First-principles data

[r2SCAN+rVV10] HgPH3 (No. 11), 2D sheet, 2 monolayers: vertical distance between the top and bottom atoms = 11.29 Å
[r2SCAN] MoWZrS6, neutral vacancy on the S sublattice (next to 2 Mo and 1 W) in a sheet, supercell of 27 atoms: vertical distance between the top and bottom atoms = 3.296 Å, mean radial shift ⟨Δr⟩ of the defect's first neighbours (negative if inward) = -0.028 Å, largest displacement magnitude among host-lattice atoms = 0.127 Å